Computed values

According to r2SCAN, GaSb doped to 10^20.37 cm⁻³ with beryllium, grown at 700 °C in 10^−1 bar of hydrogen with the anion chemical potential a fraction 1 of the way from the anion-poor to the anion-rich limit, and subsequently annealed at 400 °C has a decimal logarithm of the hole number density per cubic centimetre of 20.37, an acceptor depth of 0.00997 eV and a chemical-potential supersaturation of -0.216 eV. According to r2SCAN meta-GGA, sodium yttrium oxide in R-3m, no. 166 has a density of 4.33 g cm⁻³ and a cohesive energy per atom of 5.76 eV/atom. According to r2SCAN meta-GGA, Si: the Si(001) surface with 1 Cl and 2 F added, and 1 Si removed, structure 5e0a46 has an E_rel (start = 0) of -0.08 eV. At the r2SCAN meta-GGA level, intermetallic PdPb2 in P-3m1, no. 164 shows a magnetic moment per atom of 0.00 μB per atom.